First-principles data

Q: What does HSE06 on r2SCAN geometries give for an O atom (bonded to 4 Zn; 3.26 Å from the defect) at an O vacancy (charge 0; the missing O was bonded to 1 In and 3 Zn; nearest metals Zn at 1.8 Å, Zn at 1.8 Å, Zn at 1.8 Å, In at 2.2 Å and Zn at 3.1 Å) in amorphous In-Zn-O with In:Zn = 1:3 (remark: such values missed their lab check; a learned potential made the glass; includes a lasting rearrangement of the glass)?
A: The quadrupole coupling C_Q of ¹⁷O is -2.32 MHz.

Q: What does r2SCAN+rVV10 give for the reaction O-Hf(NEtMe)3* + NH2 → O-Hf(NEtMe)2(NMeCHMe)* + NH3 (hydrogen abstraction by a radical; following O-H* + Hf(NEtMe)4 → O-Hf(NEtMe)3* + HNEtMe; the grafted Hf is bonded to one O and one OH of the surface) on hydroxylated α-cristobalite SiO2(101) with 4.9 single silanols per nm² (1.63 nm² cell) (remark: not checked against measurements)?
A: The adsorption energy before reaction (negative if bound) is -0.12 eV, the reaction energy (from the separated reactants to the separated products) is -0.89 eV, the reaction energy (from the separated reactants to the adsorbed products, before desorption) is -1.04 eV and the desorption energy of the gaseous product is 0.14 eV.

Task: estimate the r2SCAN on HSE06 geometries result for Co_In in bixbyite In2O3 (charge 0, spin 2, on the In site with 6 O at a mean 2.18 Å, about S6 symmetry, nucleus: In with 6 O at 2.13 to 2.24 Å, 3.81 Å from the atom with the most spin, mean of 6 alike) (remark: the sign means little, as η is near 1).
Answer: quadrupole coupling eQVzz/h of ¹¹⁵In 110 MHz

Task: estimate the PBEsol (partly with r2SCAN force constants) + T-matrix and Boltzmann transport result for Al on C's site in 4H-SiC (P63mc) (4H polytype, hexagonal (h) C site, charge -1, no free-carrier scattering, averaged over directions) (remark: the same calculation in r2SCAN missed its lab check on dopants that give free carriers; the defect's scattering is probably a little low; rough, as it's largely extrapolated to long waves; from a small supercell, whose images affect the defect strongly).
Answer: lattice thermal conductivity at 300 K (1e21 defects/cm³) 77.1 W/(m K)

Q: What does ωB97M-V//ωB97X-D3(BJ) give for the gas-phase dissociation SbCl3(OH2)⁻ (in loosely held pieces) → SbCl2(OH2)⁻ (as loosely held pieces) + Cl (remark: not checked against measurements; a ground state's spin is unsure)?
A: The dissociation energy at 0 K is 3.27 eV.

Task: estimate the PBE0-D3(BJ)//ωB97X-D3(BJ) result for the EI fragmentation OAc + e⁻ → [CH3]⁺ + CO2 + 2e⁻ (gas phase) (parent molecule: the neutral radical of the acetato ligand) (remark: not checked against measurements).
Answer: thermochemical threshold energy at 0 K 9.55 eV

Q: What does r²SCAN give for an O atom (bonded to 2 In, 1 Ga and 1 Zn; 3.30 Å from the defect) at an O vacancy (charge +2; the missing O was bonded to 2 In and 1 Ga; nearest metals In at 2.2 Å, Ga at 2.3 Å, In at 2.4 Å, In at 3.3 Å and Ga at 3.6 Å) in low-density a-InGaZnO4 (ρ = 5.53 g/cm³) (remark: such values missed their lab check; a learned potential made the glass; the sign means little, as η is near 1)?
A: The quadrupole coupling C_Q of ¹⁷O is -2.92 MHz and the field-gradient asymmetry η is 0.90.

Q: What does HSE give for N occupying the oxygen site in amorphous 1:3:2 In-Ga-Zn oxide (at an O site originally bonded to Ga at 1.84 Å, Ga at 1.85 Å, Zn at 1.99 Å) (remark: a learned potential made the glass; not checked against measurements, and a related check on crystals missed; one site in one model)?
A: The reaction energy of filling the O vacancy (negative if favourable) (from ½N2, charge 0 when empty and -1 when filled, Fermi level at the conduction band minimum) is -0.11 eV and the reaction energy of filling the O vacancy (negative if favourable) (from ½N2, charge +2 when empty and -1 when filled, Fermi level at the conduction band minimum) is -1.08 eV.

Q: What does r2SCAN + Boltzmann transport with a constant mean free path give for ZrCu4Ag (F-43m) (r2SCAN structure) (remark: not checked against measurements)?
A: The transverse orbital magnetoresistance Δρ/ρ (averaged over three axes, with field times mean free path at 100 T nm) is 0.79 %, the transverse orbital magnetoresistance Δρ/ρ (averaged over three axes, with field times mean free path at 1000 T nm) is 29 %, the longitudinal orbital magnetoresistance Δρ/ρ (averaged over three axes, with field times mean free path at 100 T nm) is 0.47 % and the longitudinal orbital magnetoresistance Δρ/ρ (averaged over three axes, with field times mean free path at 1000 T nm) is 10 %.

Q: What does r2SCAN+rVV10 give for the reaction Zn* + F* + CH4(g) → Zn(CH3)* + HF(g) at a top Zn atom (originally bonded to 4 F and 1 O) on fluorinated wurtzite ZnO (10-10) surface with an F coverage of 11.9 nm⁻² (1.34 nm² cell) (remark: not checked against measurements; the surface is metastable, as it has a lower form)?
A: The reaction energy of the ligand's uptake is 1.46 eV.

Task: estimate the r2SCAN+rVV10 with spin–orbit coupling result for h-BN (monolayer, free-standing), defect: CH3_N (remark: the same atoms are lower as another defect; one charge is never the lowest in HSE06 (negative U); such values missed their lab check).
Answer: transition level above valence band (+1/0) -1.10 eV, transition level relative to the vacuum level (+1/0) -7.15 eV, transition level above valence band (0/-1) 5.86 eV and transition level relative to the vacuum level (0/-1) -0.18 eV

Task: estimate the HSE result for Mg on Sn's site in rutile SnO2 (P42/mnm) (charge -1, spin 1/2, about Cs symmetry, nucleus: Sn with 6 O at 1.99 to 2.17 Å, 2.17 Å from the atom with the most spin) (remark: the isotropic part lacks core polarization).
Answer: isotropic ¹¹⁹Sn hyperfine coupling a 105 MHz and axial ¹¹⁹Sn hyperfine coupling b (A∥ = a + 2b) 6.06 MHz

Q: What does r²SCAN give for an O atom (neighbours Zn at 1.95 Å (which has 3 O), Zn at 1.97 Å (4 O), Zn at 2.07 Å (4 O), Zn at 2.09 Å (4 O); 2.71 Å from the defect) at interstitial H (charge 0; as H on metal; nearest metals Zn at 1.7 Å, Zn at 1.9 Å, Ga at 2.9 Å, Zn at 3.6 Å and Ga at 3.7 Å) in amorphous Ga-Zn-O with Ga:Zn = 1:2 (remark: a learned potential made the glass; the structure isn't a minimum in HSE06; this form is never the stable one in HSE06)?
A: The isotropic ¹⁷O hyperfine coupling is -28.6 MHz, the principal ¹⁷O hyperfine value (smallest in size) is -8.2 MHz, the principal ¹⁷O hyperfine value (middle in size) is -8.5 MHz and the principal ¹⁷O hyperfine value (largest in size) is -69.1 MHz.

Task: estimate the r2SCAN+rVV10//rev-vdW-DF2 result for AlClF adsorbed on Al-terminated Al3Ta(110) (remark: the same calculation in rev-vdW-DF2 missed its lab check).
Answer: formation energy (against Al(s), HCl(g), HF(g) and H2(g)) -3.64 eV

Task: estimate the PBE0-D3(BJ)//ωB97X-D3(BJ) result for the gas-phase dissociative ionization e⁻ + Fe(chd)(CO)2 → Fe(chd)(CO) + CO⁺ + 2 e⁻ (chd: 1,3-cyclohexadiene) (remark: not checked against measurements; the double hybrid and the other functionals disagree; a ground state's spin is unsure).
Answer: thermochemical threshold energy at 0 K 15.11 eV

Q: What does ωB97M-V without VV10//ωB97X-D3(BJ) give for gaseous SiMe2(SH) (name: dimethyl(sulfanyl)silicon) (remark: not checked against measurements)?
A: The mean static electronic polarizability is 12.0 Å³.

Task: estimate the r2SCAN+rVV10 result for the reaction Nb-O + H2O → Nb-OH + H-O of one molecule with one Nb-O bond in amorphous Nb2O5 network (at one 1.91 Å bond picked as typical, with the attacked Nb bonded to 5 O, and the leaving O to 2 Nb at an angle of 151° to the bond, in the product) (remark: a learned potential made the glass; other bonds change too; the attacked bond doesn't fully break).
Answer: distance from the attacked Nb to the leaving O 2.15 Å, distance from the attacked Nb to the molecule's O 2.08 Å, distance from the molecule's O to the transferred H 3.09 Å and distance from the leaving O to the transferred H 0.98 Å

Task: estimate the r2SCAN+rVV10 result for an N atom (in C9H17N2Zr; bonded to 2 C and Zr; accepting an H bond from N; one of 2 alike) of the adsorbed product of the step N-H* + ZrCp(NMe2)3 → N-Zr(C5H5)(NMe2)2* + HNMe2 on NH2/NH-terminated β-Si3N4(0001) with 6.0 NH2 nm⁻² and 6.0 NH nm⁻² (coverage 0.67 per nm²) (remark: the product may have lower forms).
Answer: bond length N-C 1.45 Å, bond length N-Zr 2.10 Å, hydrogen-bond length from H to its acceptor (accepted from N) 2.36 Å and height above the adsorbate-free surface's top heavy atom 2.6 Å

Task: estimate the r²SCAN result for rock salt Ga0.75Sc0.25N with B on 12.5% of the cation sites (stress-free, one quasi-random Ga30Sc12B6N48 cell) (remark: the same calculation in HSE06 missed its lab check).
Answer: calculated band gap (counting any defect levels) 2.39 eV

Q: What does TASK on r2SCAN geometries give for SnO2 (P42/mnm) with Ce on 4.17% of the Sn sites (1.1×10²¹ cm⁻³) (periodic array of neutral dopants, at the undoped r2SCAN lattice, no spin-orbit coupling) (remark: not checked against measurements)?
A: The calculated band gap of the undoped host is 2.653 eV.

Q: What does r2SCAN+rVV10//rev-vdW-DF2 give for SiICH3(ads) → SiCH3(ads) + I(ads) on TiSi(210) (Si termination, b < c < a setting) (remark: not checked against measurements)?
A: The reaction energy (each species adsorbed separately) is 0.20 eV.

Task: estimate the transition-state theory on r2SCAN+rVV10 result for tetrakis(dimethylamido)molybdenum adsorbed on a full inhibitor layer of acetic acid (bound by AcOH → C2H3O* + O* + ½ H2; 3.9 per nm²), less one molecule per cell, on bare Mo(110) surface (1.54 nm² cell) (remark: not checked against measurements; each molecule is taken to wait as the bound ion; the adsorbed precursor is ionized, so this holds only at about one per cell; with estimated vibrations).
Answer: Arrhenius activation energy of molecular desorption (250 °C) 1.51 eV, log10 of the prefactor of molecular desorption in s⁻¹ (250 °C) 18.6, log10 of the rate constant of molecular desorption in s⁻¹ (150 °C) 0.6, log10 of the rate constant of molecular desorption in s⁻¹ (250 °C) 4.1 and log10 of the rate constant of molecular desorption in s⁻¹ (350 °C) 6.4

Q: What does r2SCAN+rVV10 give for the reaction GeH3C4H9(g) → GeH2C4H9* + H* (dissociative adsorption) at the two atoms of one dimer (bare Si and bare Si) on otherwise H-passivated Si(001)-(2 × 1) surface (2.36 nm² cell)?
A: The Ge-Si distance at the transition state (a bond that the reaction forms) is 3.09 Å, the H-Si distance at the transition state (a bond that the reaction forms) is 1.61 Å and the Ge-H distance at the transition state (a bond that the reaction breaks) is 1.78 Å.

Task: estimate the harmonic transition-state theory on rev-vdW-DF2 result for the reaction SiHI3* → SiHI2* + I* on Si-terminated C54-TiSi2(111) (remark: this method missed its lab check on barriers).
Answer: log10 of the forward rate constant in s⁻¹ (200 °C) 10.4, log10 of the forward rate constant in s⁻¹ (300 °C) 10.8, log10 of the forward rate constant in s⁻¹ (400 °C) 11.0, log10 of the backward rate constant in s⁻¹ (300 °C, per site at unit coverages) 0.5 and log10 of the reaction probability per collision from the gas (300 °C) -1.1